* Rh2Ba2Si3Ge3 (No. 5): LAK (remark: doubtful: it includes the strain energy of another functional's geometry) energy of mixing from BaRhGe3 and BaRhSi3 in the I4mm structure 2.900 meV/atom